crystal	symmetry	functional	convex hull distance ΔE_hull [meV atom⁻¹]	cohesive energy [eV per atom]	calculated density [g/cc]
Cs2RbInO3	C2/m	r2SCAN+rVV10	2	3.53	5.18